## splitting of surface-bound SiH into adsorbed hydrogen and silicon atoms on Rh(211)
rev-vdW-DF2 results
remark: this method missed its lab check
forward activation barrier from the adsorbed reactant: 0.01 eV